Ziman's formula (on r2SCAN's electron-phonon coupling, with PBEsol's spin-orbit correction) run on Pt6AsTe3 [R3m], spin-orbit: if heavy finished: r2SCAN phonon-limited temperature coefficient of resistivity α at 300 K with any correction for spin-orbit coupling = 0.347 % per K
Ziman's formula (on r2SCAN's electron-phonon coupling, with PBEsol's spin-orbit correction) run on InRh2Lu [Fm-3m], spin-orbit: if heavy finished: r2SCAN phonon-limited temperature coefficient of resistivity α at 300 K with any correction for spin-orbit coupling = 0.354 % per K
Ziman's formula (on r2SCAN's electron-phonon coupling, with PBEsol's spin-orbit correction) run on Lu2GaSi [Amm2], spin-orbit: if heavy finished: r2SCAN phonon-limited temperature coefficient of resistivity α at 300 K with any correction for spin-orbit coupling = 0.365 % per K
Ziman's formula (on r2SCAN's electron-phonon coupling, with PBEsol's spin-orbit correction) run on mitrofanovite Pt3Te4 [R-3m], spin-orbit: if heavy finished: r2SCAN phonon-limited temperature coefficient of resistivity α at 300 K with any correction for spin-orbit coupling = 0.348 % per K
Ziman's formula (on r2SCAN's electron-phonon coupling, with PBEsol's spin-orbit correction) run on Sn4CuNi3Hf4 [P-43m], spin-orbit: if heavy finished: r2SCAN phonon-limited temperature coefficient of resistivity α at 300 K with any correction for spin-orbit coupling = 0.365 % per K
Ziman's formula (on r2SCAN's electron-phonon coupling, with PBEsol's spin-orbit correction) run on Lu3Ca2N4 [P-3m1] finished: r2SCAN phonon-limited temperature coefficient of resistivity α at 300 K with any correction for spin-orbit coupling = 0.437 % per K
Ziman's formula (on r2SCAN's electron-phonon coupling, with PBEsol's spin-orbit correction) run on PtBi3 [Im-3] finished: r2SCAN phonon-limited temperature coefficient of resistivity α at 300 K with any correction for spin-orbit coupling = 0.340 % per K
Ziman's formula (on r2SCAN's electron-phonon coupling, with PBEsol's spin-orbit correction) run on Al3Ga2CuTiHf [Pmm2], spin-orbit: if heavy finished: r2SCAN phonon-limited temperature coefficient of resistivity α at 300 K with any correction for spin-orbit coupling = 0.385 % per K
Ziman's formula (on r2SCAN's electron-phonon coupling, with PBEsol's spin-orbit correction) run on In3ScNa2Te6 [R-3m], spin-orbit: if heavy finished: r2SCAN phonon-limited temperature coefficient of resistivity α at 300 K with any correction for spin-orbit coupling = 0.342 % per K
Ziman's formula (on r2SCAN's electron-phonon coupling, with PBEsol's spin-orbit correction) run on LaThAs2 [R-3m], spin-orbit: if heavy finished: r2SCAN phonon-limited temperature coefficient of resistivity α at 300 K with any correction for spin-orbit coupling = 0.354 % per K
Ziman's formula (on r2SCAN's electron-phonon coupling, with PBEsol's spin-orbit correction) run on Ta2W3Sb2 [I4/mmm], spin-orbit: if heavy finished: r2SCAN phonon-limited temperature coefficient of resistivity α at 300 K with any correction for spin-orbit coupling = 0.351 % per K
Ziman's formula (on r2SCAN's electron-phonon coupling, with PBEsol's spin-orbit correction) run on PtPd4Li5 [P4/m] finished: r2SCAN phonon-limited temperature coefficient of resistivity α at 300 K with any correction for spin-orbit coupling = 0.365 % per K
Ziman's formula (on r2SCAN's electron-phonon coupling, with PBEsol's spin-orbit correction) run on GaInAc [P63mc], spin-orbit: if heavy finished: r2SCAN phonon-limited temperature coefficient of resistivity α at 300 K with any correction for spin-orbit coupling = 0.341 % per K
Ziman's formula (on r2SCAN's electron-phonon coupling, with PBEsol's spin-orbit correction) run on Mo4P3Te2 [R-3m] finished: r2SCAN phonon-limited temperature coefficient of resistivity α at 300 K with any correction for spin-orbit coupling = 0.386 % per K
Ziman's formula (on r2SCAN's electron-phonon coupling, with PBEsol's spin-orbit correction) run on ordered Ta0.5Nb0.5C [P63/mmc], spin-orbit: if heavy finished: r2SCAN phonon-limited temperature coefficient of resistivity α at 300 K with any correction for spin-orbit coupling = 0.445 % per K
Ziman's formula (on r2SCAN's electron-phonon coupling, with PBEsol's spin-orbit correction) run on Au4HfSc [C2/m], spin-orbit: if heavy finished: r2SCAN phonon-limited temperature coefficient of resistivity α at 300 K with any correction for spin-orbit coupling = 0.346 % per K